With B2GP-PLYP-D3(BJ)//ωB97X-D3(BJ), we obtain for the gas-phase dissociation GeMe3(OtBu) → GeMe3 + OtBu (remark: not checked against measurements) a bond dissociation energy at 0 K of 4.11 eV.